Within AM05, monoclinic Pd8BiP3 (Cm, #8) (remark: doubtful: it includes the strain energy of another functional's geometry) is found to have an excess enthalpy over a mechanical mixture of Cmc21 Pd2P and Cmc21 Pd2Bi of -7.381 meV per atom.